BaY2F8 (C2/m) by r²SCAN => net magnetization 0.0 μB per atom
NiSi2 (Fm-3m) by r²SCAN => net magnetization 0.0 μB per atom
Rh7Ir5 (Cmmm) by r²SCAN => net magnetization 0.0 μB per atom
orthorhombic perovskite LaScO3 by r²SCAN => net magnetization 0.0 μB per atom
Lu(SeO3)F (P21/m) by r2SCAN+rVV10 => net magnetization 0.0 μB per atom
Zr2TaC2 (C2/c) by r²SCAN => net magnetization 0.0 μB per atom
Ge3Te2Se (P3m1) by r2SCAN+rVV10 => net magnetization 0.0 μB per atom
ScZr (P-6m2) by r²SCAN => net magnetization 0.1 μB per atom
rock-salt CaO (Fm-3m) by r2SCAN+rVV10 => net magnetization 0.0 μB per atom
SnSbTe3 (P21/m) by r²SCAN => net magnetization 0.0 μB per atom
Ti8GeSi7 (P-1) by r²SCAN => net magnetization 0.0 μB per atom
Al2Hf5N3 (R-3m) by r²SCAN => net magnetization 0.0 μB per atom
Ca2Cu3Ga6 (P-62m) by r²SCAN => net magnetization 0.0 μB per atom
TiAs (P63/mmc) by r²SCAN => net magnetization 0.0 μB per atom
LiNi4Zn8 (I4/mmm) by r²SCAN => net magnetization 0.0 μB per atom
CdSb-type ZnAs by r²SCAN => net magnetization 0.0 μB per atom
CaPbF4 (P4/mmm) by r²SCAN => net magnetization 0.0 μB per atom
Sr2PdO3 (Immm) by r²SCAN => net magnetization 0.0 μB per atom
Sc2Ge (Pnma) by r²SCAN => net magnetization 0.0 μB per atom
GaAsO4 (P6222) by r²SCAN => net magnetization 0.0 μB per atom
Co5Rh4 (I4/mmm) by r²SCAN => net magnetization 1.5 μB per atom
Ti6Ga2H (Fm-3m) by r²SCAN => net magnetization 0.0 μB per atom
Fe4Si (I4/m) by r²SCAN => net magnetization 2.0 μB per atom
Ti5CuBi3 (P63/mcm) by r2SCAN+rVV10 => net magnetization 0.0 μB per atom
W7Mo (Im-3m) by r²SCAN => net magnetization 0.0 μB per atom
Ag2SiTe3 (Imm2) by r2SCAN+rVV10 => net magnetization 0.0 μB per atom
Ca6TiO8 (Fm-3m) by r²SCAN => net magnetization 0.0 μB per atom
SrAs2O6 (P-31m) by r2SCAN+rVV10 => net magnetization 0.0 μB per atom
cubic perovskite BaNbO3 by r²SCAN => net magnetization 0.0 μB per atom
Ca2MgNi16 (R3m) by r²SCAN => net magnetization 0.5 μB per atom
TaNbO2N2 (P21) by r²SCAN => net magnetization 0.0 μB per atom
Pr3Rh2Tl3 (P-62m) by r²SCAN (remark: 4f moments left out) => net magnetization 0.0 μB per atom